According to optB86b-vdW, theta-Ni2Si (P63/mmc) has a near-Fermi-level density of states (DOS, window half-width ≈ 0.2 eV) of 0.554 states/eV per atom.
According to PET-OMat-S (machine-learned potential), Cu3BiSe4 (I-42m) (remark: without LO-TO splitting) has an ω_max(Γ) of 199 cm-1.
At the GGA-PBEsol level, monoclinic Sn2 Sr1 (C2/m) shows a Sn-site bond length averaged over the 2 nearest neighbours of 2.904 angstrom.
According to rMS-RPBEl, cubic Cr1 Ni4 Y1 (F-43m) has an E_f of -0.18 eV per atom.
According to SevenNet-l3i5 (machine-learned potential), trigonal Co6 Ge2 Ni1 Si2 (P3m1) has a wavenumber of the lowest-lying optical phonon at the Brillouin zone centre (negative if imaginary) of 55.00 cm-1.
At the r2SCAN+rVV10 level, monoclinic C4H7N3Se2 (P21/c) (remark: doubtful: the cells may differ in a second way, such as a distortion that only some of them made, so their differences needn't come from the stated change) shows an atomic volume of 11.6 Å³/atom.
According to rVV10, chlorothiazide form I (C7H6ClN3O4S2) (+1.5% biaxial strain in the (001) plane, other dimensions held) has a calculated smallest valence-to-conduction band gap at the same k-point of 3.371 eV.
At the r²SCAN level, Ba2Al2P2O (I4/mmm) (on the lattice of Ba2Sc2P2O) shows a mean nearest-neighbour distance of 2.500 angstrom and an Al-site bond length averaged over the 2 nearest neighbours of 2.120 angstrom.
At the r²SCAN level, Ni6GaAl5 (Cmmm) shows an atomic volume of 11.8 Å³/atom.
At the r2SCAN+D3(BJ) level, monoclinic Ag1 C8 Cu1 N6 (Cm) shows an E_f of 0.40 eV per atom.
According to LDA, tetragonal Ba2 Fe2 H2 O1 Se2 (I4/mmm) has a near-Fermi-level density of states (DOS, window half-width ≈ 0.2 eV) of 0.534 states/eV per atom, a spin polarization near EF of -60.53 % and a highest spin moment of any atom of 3.324 Bohr magnetons.
At the MACE-MPA-0 (machine-learned potential) level, Pb7Se3Te4 (R3m) (remark: without LO-TO splitting) shows an ω_max(Γ) of 164 cm-1.